{"formula": "Ga2ZrO5", "sg": "C2/c", "xc": "r²SCAN", "ΔHf [eV atom⁻¹]": -2.52}
{"formula": "VBN2", "sg": "No. 160", "xc": "r²SCAN", "shear modulus [GPa]": 255, "Young's modulus [GPa]": 608}
{"formula": "Ba5C2F2", "sg": "No. 11", "xc": "r²SCAN", "remark": "the magnetic order is undecided", "maximum magnetic moment on an individual atom [μ_B]": 0.11, "saturation magnetization [T]": 0.02, "Fermi-level spin polarization magnitude [%]": 9}
{"formula": "KWO3 (potassium tungsten oxide)", "sg": "No. 221", "xc": "r²SCAN", "V/N [Å³ per atom]": 12.1}
{"formula": "Ag4Se (silver selenide)", "sg": "No. 129", "xc": "r2SCAN+rVV10", "magnetic moment [μB per atom]": 0.00}
{"formula": "Ti13Mn5Cu6O4 (titanium manganese copper oxide)", "sg": "No. 166", "case": "compare: mixture", "xc": "GGA-PBEsol", "volume calculated with the PBEsol functional [Å³ per atom]": 12.08, "formation energy calculated with the PBEsol functional [eV atom⁻¹]": -0.906, "PBEsol max. site moment [μ_B]": 0.56}
{"formula": "MoLiAsS", "sg": "No. 160", "xc": "derived from AFQMC on cohesion (with the RPA's size correction)", "correlation contribution to E_coh [eV atom⁻¹]": 3.31}
{"formula": "CaLa2IrO6 (calcium lanthanum iridium oxide)", "sg": "No. 2", "xc": "r²SCAN", "ΔHf [eV atom⁻¹]": -2.76}